With r²SCAN, we obtain for orthorhombic Au2MgCa6 (space group Immm) a ⟨V_Bader⟩(Ca) of 20.0 Å^3, a ⟨V_Bader⟩(Mg) of 59.9 Å^3 and a ⟨V_Bader⟩(Au) of 52.9 Å^3.
Calculations on La21Mn8C12Sb7 (space group Fm-3m) with r²SCAN yield a ⟨V_Bader⟩(La) of 24.6 Å^3, a ⟨V_Bader⟩(Mn) of 14.1 Å^3, a ⟨V_Bader⟩(C) of 15.8 Å^3 and a ⟨V_Bader⟩(Sb) of 46.5 Å^3.
With r²SCAN, we obtain for HfNbMn4 (space group F-43m) a ⟨V_Bader⟩(Hf) of 15.2 Å^3, a ⟨V_Bader⟩(Nb) of 17.8 Å^3 and a ⟨V_Bader⟩(Mn) of 15.0 Å^3.
With r²SCAN, we obtain for monoclinic Zn2Pd8Co (space group C2/m) a ⟨V_Bader⟩(Co) of 11.3 Å^3, a ⟨V_Bader⟩(Pd) of 15.6 Å^3 and a ⟨V_Bader⟩(Zn) of 11.0 Å^3.
Calculations on rhombohedral NiPrO3 (space group R-3c) with r2SCAN+U yield a ⟨V_Bader⟩(Pr) of 16.0 Å^3, a ⟨V_Bader⟩(Ni) of 7.1 Å^3 and a ⟨V_Bader⟩(O) of 11.0 Å^3.
With r²SCAN, we obtain for orthorhombic In5Pd4La2 (space group Fmmm) a ⟨V_Bader⟩(La) of 24.4 Å^3, a ⟨V_Bader⟩(Pd) of 23.0 Å^3 and a ⟨V_Bader⟩(In) of 22.1 Å^3.
With r2SCAN+rVV10, we obtain for triclinic C9H8F7NSi (space group P-1) a ⟨V_Bader⟩(N) of 11.8 Å^3, a ⟨V_Bader⟩(H) of 6.5 Å^3, a ⟨V_Bader⟩(Si) of 3.6 Å^3, a ⟨V_Bader⟩(C) of 9.0 Å^3 and a ⟨V_Bader⟩(F) of 15.4 Å^3.
With r²SCAN, we obtain for monoclinic ThLi2Rb2O4 (space group C2/m) a ⟨V_Bader⟩(Rb) of 24.9 Å^3, a ⟨V_Bader⟩(Li) of 3.0 Å^3, a ⟨V_Bader⟩(Th) of 18.2 Å^3 and a ⟨V_Bader⟩(O) of 17.8 Å^3.
Calculations on hexagonal Sn3Ir2Hf3 (space group P-62m) with r²SCAN yield a ⟨V_Bader⟩(Hf) of 13.8 Å^3, a ⟨V_Bader⟩(Ir) of 23.2 Å^3 and a ⟨V_Bader⟩(Sn) of 23.6 Å^3.
With r²SCAN, we obtain for Ba2Pd5Ge3 (space group Ibam) a ⟨V_Bader⟩(Ba) of 24.4 Å^3, a ⟨V_Bader⟩(Pd) of 21.5 Å^3 and a ⟨V_Bader⟩(Ge) of 18.4 Å^3.
Calculations on orthorhombic RhFe3 (space group Immm) with r²SCAN yield a ⟨V_Bader⟩(Fe) of 11.3 Å^3 and a ⟨V_Bader⟩(Rh) of 16.4 Å^3.
Calculations on monoclinic CaGeO4H2 (space group Cc) with r²SCAN yield a ⟨V_Bader⟩(Ca) of 11.9 Å^3, a ⟨V_Bader⟩(Ge) of 7.9 Å^3, a ⟨V_Bader⟩(O) of 15.3 Å^3 and a ⟨V_Bader⟩(H) of 1.4 Å^3.